Calculated properties

Li2Sc2Pd2PbSn in P-4m2
functional: DFT (r2SCAN)
energy above the hull (EAH): 0.0 meV per atom
cohesion energy: 3.94 eV per atom
mass density: 7.62 g cm⁻³
energy of formation including the spin-orbit interaction: -0.748 eV per atom

C24H32CuN4O6 in P-1
functional: r2SCAN+rVV10
average spin moment per Cu atom including induced moments: 1 Bohr magnetons

YbPd2Si2 in I4/mmm
functional: DFT (r2SCAN)
bulk elastic modulus: 126 GPa

RbRaBi in P63/mmc
functional: r2SCAN+rVV10
average QTAIM atomic volume of Rb: 30.7 Å3
average QTAIM atomic volume of Ra: 37.3 Å3
average QTAIM atomic volume of Bi: 64.2 Å3

YNiGa in P-62m
functional: DFT (r2SCAN)
mean atomic volume: 17.7 Å³/atom

Y2Ni3AlSi4 in P-4m2
functional: DFT (r2SCAN)
average QTAIM atomic volume of Y: 14.4 Å3
average QTAIM atomic volume of Ni: 15.2 Å3
average QTAIM atomic volume of Al: 6.8 Å3
average QTAIM atomic volume of Si: 17.8 Å3

SrCu6As4 in I4/mmm
functional: DFT (r2SCAN)
volume-normalized absorption cross section of a small nanosphere in water (400–700 nm): 18 μm²/μm³
volume-normalized absorption cross section of a small nanosphere in water (700–1350 nm): 10 μm²/μm³

YCuSi in P-6m2
functional: DFT (r2SCAN)
calculated bandgap energy: 0.00 eV

NiRhO2 in R-3m
functional: r2SCAN+U
interband contribution to ε_2 at 0.5 eV: 20
interband contribution to ε_2 at 0.75 eV: 22
interband contribution to ε_2 at 1 eV: 29
interband contribution to ε_2 at 1.25 eV: 23
interband contribution to ε_2 at 1.5 eV: 12
interband contribution to ε_2 at 2 eV: 6.5

Zr6Ni16Ge7 in Fm-3m
functional: DFT (r2SCAN)
calculated bandgap energy: 0.00 eV

C12H18N8O6 in P-1
functional: r2SCAN+rVV10
per-atom electron population of the occupied N(2p) states: 3.1
DOS-weighted average of E − E_VBM over occupied N 2p states: -5.48 eV

Ca2Cu3Si in Cm
functional: DFT (r2SCAN)
average QTAIM atomic volume of Ca: 13.6 Å3
average QTAIM atomic volume of Cu: 19.9 Å3
average QTAIM atomic volume of Si: 22.8 Å3